Crystal & Symmetry & System & Method & Result & experiment \\
\hline
ZnInAlO$_{4}$ & R3m, rhombohedral & - & PBE & lattice parameter along the a axis 3.292 angstrom; cell parameter along the c axis 25.92 angstrom & - \\
In & Cmce & - & PBEsol & lattice parameter along the a axis 5.144 angstrom; lattice parameter b 8.616 angstrom; cell parameter along the c axis 5.024 angstrom; density ρ 6.849 g cm⁻³; mean distance to the closest neighbouring atom 2.823 angstrom; smallest interatomic separation 2.823 angstrom & In (face-centred tetragonal, I4/mmm): density 7.3 g/cm³ (293 K) \\
SbTiNbO$_{6}$ & P-1, triclinic & N dopant on an O site (NO) (site 4 of 6), 4.17% N & r2SCAN & lattice parameter along the a axis 4.858 angstrom; lattice parameter b 5.526 angstrom; cell parameter along the c axis 8.669 angstrom; mean distance between the dopant and its 3 nearest neighbours 2.078 angstrom; relative change in volume per atom 0.863 % & - \\
ordered Ga$_{0.5}$Al$_{0.5}$Sb & P3m1, trigonal & - & PBEsol & lattice parameter along the a axis 4.327 angstrom; cell parameter along the c axis 21.42 angstrom & - \\